Simulation summary

Calculations on the (001) surface of SnC (Fm-3m) (11.9 Å film) with DFT-PBE (remark: doubtful) yield a DOS near EF (about ±0.2 eV) of 0.381 states/eV per atom.